Simulation summary

r2SCAN+rVV10 run on B4O5S (P1) finished: volume = 12.5 A^3/atom
r2SCAN run on BaYF5 (C2/c) finished: formation enthalpy = -4.38 eV atom⁻¹
r2SCAN run on NaSiBO₄ (P6₃) finished: magnetic moment = 0.00 Bohr magnetons per atom
r2SCAN run on PON (I2₁2₁2₁), (011) facet finished: surface formation energy = 1.27 J/m2
Our DFT code (PBEsol) run on Cu: the Cu(100) surface with 1 O and 1 H added, structure 2df38b finished: E − E_initial = -0.68 eV
VASP (PBEsol) run on GaSb with Be impurities at 10^20.54 cm⁻³, grown at 700 °C under conditions corresponding to 0.92 on a scale from anion-poor (0) to anion-rich (1) (remark: in holes, at the solubility limit) finished: log10 of the maximum achievable doping in cm⁻³ = 20.53
HSE06 run on LiIn₂S₃I (Cm) finished: calculated bandgap = 2.28 eV
r2SCAN run on Ir₅InGa₄ (P4/mmm) finished: ρ = 15.57 g/cm3, E_coh = 5.33 eV atom⁻¹, density of states at the Fermi level = 0.28 per eV per atom
HSE (33% exact exchange) defect energies in mass action run on GaAs grown in a hydrogen ambient (10^−1 bar, 500 °C, anion share 0.5) with Be at a doping level of 10^16.4 cm⁻³ and given a post-growth anneal at 400 °C (remark: an upper limit) finished: base-10 logarithm of the compensating charge per cubic centimeter = 12
PBE run on H₂N–Si–Si(O)–H surface dimer finished: strain and crowding energy E_strain+crowding = 1.10 eV per dimer
r2SCAN run on Ca₅Pd₂Ge (Cmcm) finished: volume = 26.7 A^3/atom
r2SCAN run on Ge: germanium with 1 F and 1 Ge added, in charge state +1, structure e71005 finished: E − E_initial = -1.44 eV
r2SCAN run on TiBH (R-3m) finished: formation enthalpy = -0.82 eV atom⁻¹
a learned potential, on a structure that the potential relaxed and DFT didn't run on ZnMo₆S₈ (P1) finished: MLIP-relaxed volume (no DFT relaxation) = 18.09 A^3/atom, energy of formation ΔE_f from a machine-learned interatomic potential at the geometry optimized with that potential rather than DFT = -0.726 eV atom⁻¹, energy relative to competing phases from a machine-learning potential, on a geometry optimized with the potential but not with DFT = 73 meV/atom
r2SCAN+rVV10 run on LuCl₃ (Cmcm) finished: ρ = 5.11 g/cm3, E_coh = 4.73 eV atom⁻¹; vs expt.: LuCl3 (C2/m): density 3.98 g/cm³
r2SCAN run on CaSn(BO3)2 (R-3) finished: stabilisation energy of the self-trapped hole relative to the delocalised hole = 0.74 eV, depth of the in-gap state of the self-trapped hole = 1.99 eV
HSE06, with the vacuum from r2SCAN+rVV10 run on Cu2ZnGeO4 (P2/c), (001) surface finished: IP_HSE06 = 5.65 eV, hybrid-functional (HSE06) electron affinity at the most stable facet = 3.38 eV
r2SCAN+rVV10 run on ErLuCl₆ (R-3), (01-12) facet finished: CO adsorption energy E_ads from the exchange-correlation functional used in this trial = -0.76 eV
r2SCAN run on RhIr₆Al (Fm-3m) finished: magnetic moment = 0.00 Bohr magnetons per atom
r2SCAN run on CuS (P6₃mc), (10-12) facet finished: surface formation energy = 0.54 J/m2
Our DFT code (PBEsol) run on Si: silicon with 3 Si added, in charge state +2, structure d22a92 finished: E − E_initial = -0.53 eV
r2SCAN run on ThRhBC (P4/nmm) finished: volume = 14.2 A^3/atom
VASP (PBEsol with hybrid band edges) run on 1000 °C-grown Si with 10^19/cm³ Ga doping finished: log₁₀ of the hole density in cm⁻³ = 19.00, base-10 logarithm of the compensating charge per cubic centimeter = 13.07, supersaturation expressed as a chemical potential difference = -0.308 eV
r2SCAN run on YZrV₂Si₂ (P4mm) (remark: the magnetic order is undecided) finished: maximum magnetic moment on an individual atom = 0.12 Bohr magnetons, saturation magnetization = 0.06 T, absolute spin polarisation at the Fermi level = 42 %, energy change from FM to the most stable non-FM ordering = 0.6 meV per magnetic atom
r2SCAN+rVV10 run on Ta2NbBi (P4/mmm) finished: density of states at the Fermi level = 0.95 per eV per atom
HSE06 run on H/OH-functionalized (111) diamond (H:OH = 2:1, ε = −1.5%) finished: ionisation energy = 4.35 eV
r2SCAN+U, at the ground state's structure run on Ba₂H₃(BH₄) (P3m1) finished: estimated energy gap from the Eu²⁺ 5d level to the bottom of the conduction band = 0.24 eV
r2SCAN run on Zn3V2O8 (R-3m) finished: formation enthalpy = -2.13 eV atom⁻¹
r2SCAN run on Ti₃ZnC (Pm-3m) finished: formation enthalpy = -0.56 eV atom⁻¹
r2SCAN+rVV10 run on EuPb₂Bi₂ (P-3m1) finished: volume = 36.4 A^3/atom
HSE06 run on Ca3NCl3 (Pm-3m) finished: calculated bandgap = 2.52 eV
HSE06 run on C-face 3C-SiC(111) terminated with 2/3 ML CN and 1/3 ML P under −3% strain finished: ionisation energy = 10.7 eV, E_ea = 8.75 eV